DFT results

- WC-type MoN (space group P-6m2): rSCAN (remark: doubtful: it includes the strain energy of another functional's geometry) total energy with respect to the NiAs structure type 80.72 meV atom⁻¹
- SC16 GaAs (space group Pa-3): PBEsol+D3(BJ) total energy with respect to the NiAs structure type -139.7 meV atom⁻¹